{"formula": "C16H14CaN2O4", "sg": "C2/c", "case": "(110) surface, ending in half a plane of H over H, from the bulk band edges", "xc": "r2SCAN+rVV10", "CBM depth below vacuum [eV]": 2.6}